DFT results

| formula | symmetry | functional | result |
|---|---|---|---|
| Rh5Ga2Si | Pbam, orthorhombic | r²SCAN | shortest Rh–Si bond length 2.37 Å; shortest Rh–Ga bond length 2.50 Å |
| Ca3MoO6 | C2/m, monoclinic | r²SCAN | principal component of the electric field gradient at the molybdenum site -1.82 ×10²¹ V/m²; quadrupole asymmetry parameter for molybdenum 0.63; modulus of the molybdenum nuclear quadrupole coupling e²Qq/h 0.970 MHz; maximum molybdenum nuclear quadrupole resonance (NQR) frequency 0.273 MHz |
| SrFeF5 | Cm, monoclinic | r2SCAN+U | net spin moment 0.00 Bohr magnetons per atom |
| K2AgCdCl5 | Cmc2_1, orthorhombic | HSE | calculated bandgap 3.67 eV |
| calcium magnesium oxide (CaMgO2) | Pnma, orthorhombic | r²SCAN | b-axis electron effective mass 0.38 m_0; electron mass parallel to the a-axis 0.48 m_0; c-axis electron effective mass 0.54 m_0 |
| MnFe2B4 | Immm, orthorhombic | r²SCAN | imaginary dielectric function ε_2 (interband only) at 3 eV 12; imaginary dielectric function ε_2 (interband only) at 5 eV 8.0 |
| Cu5Ag | Pmmm, orthorhombic | r²SCAN | Drude plasma frequency 8.44 eV; rms band velocity at the Fermi level 11.1 ×10⁵ m/s; ρλ 7.83 ×10⁻¹⁶ Ω m²; minimum plasma energy ħω_p 8.17 eV; ħω_p (max) 8.72 eV; ρλ along the most favorable axis 7.46 ×10⁻¹⁶ Ω m² |
| Zn2Sc2O5 | R3m, rhombohedral | r²SCAN | compression modulus 161 GPa |
| CuCdAlTe3 | Cm, monoclinic | r2SCAN+rVV10 | m_e* 0.14 m_0 |
| Ti3GeC | Cmcm, orthorhombic | r²SCAN | real part of the dielectric constant at a wavelength of 633 nm 4.3; imaginary part of the dielectric function at 633 nm 17 |
| K2NaOI | P4/mmm, tetragonal | r2SCAN + spin-orbit coupling | valence-band spin-splitting energy 0.00 meV; spin-splitting parameter α of the valence band 0.00 eV Å; conduction-electron spin splitting 0.00 meV; conduction-band spin-splitting constant α 0.00 eV Å |
| MnRh4Ga3 | Pmmm, orthorhombic | r²SCAN | bulk resistivity times mean free path along the axis where the product is largest 27.7 ×10⁻¹⁶ Ω m²; spin polarization of the current 21 % |
| C11H13NO3S | P-1 | r2SCAN+rVV10 | modulus of the sulfur nuclear quadrupole coupling e²Qq/h 32.3 MHz; maximum sulfur nuclear quadrupole resonance (NQR) frequency 18.1 MHz |
| CrPSe2S2 | C2/m | r2SCAN+rVV10 | hole mass along the b-axis 0.46 m_0; m*_h,a 1.3 m_0 |
| LaB2O4Br | P-1, triclinic | r²SCAN | calculated bandgap 3.96 eV |
| Hf9W4Ni | P63/mmc | r²SCAN | calculated bandgap 0.00 eV |